Computed values

alpha-Al2O3, arsenic incorporated on the oxygen sublattice, net spin moment: 1 μB for charge +4, 0 μB for charge +3 by DD-r2SCAN (remark: it has rearranged away from the named sites; an unsure charge correction; such values missed their lab check) => emission FWHM at 0 K for electron capture in charge state +4 0.54 eV, spectral width of the emission at T = 0 K (h⁺ capture, initial q = +3) 0.68 eV